LuLiSeTe in P3m1, No. 156 | PET-MAD-S 1.6 (machine-learned potential) (remark: without LO-TO splitting) | highest Γ-point phonon frequency 352 cm-1
In4PAsSb2 in Amm2, No. 38 | HSE06 hybrid DFT | formation energy per atom -0.25 eV per atom
SnNi6Hf in P4/mmm, No. 123 | DFT (PBEsol) | DOS within ~0.2 eV of E_F 0.343 states/eV per atom | Voigt–Reuss–Hill shear modulus 94.30 GPa | Young's modulus E in the Hill approximation 243.8 GPa | elastic stiffness c11 288.7 GPa | elastic stiffness c12 148.4 GPa | elastic stiffness c13 152.1 GPa
Pd8CuCo in Cmmm, No. 65, external pressure of 3 GPa | r2SCAN meta-GGA | DOS within ~0.2 eV of E_F 1.060 states/eV per atom | electron spin polarization in an energy window around E_F -57.12 % | highest spin magnetic moment among all atomic sites 2.377 Bohr magnetons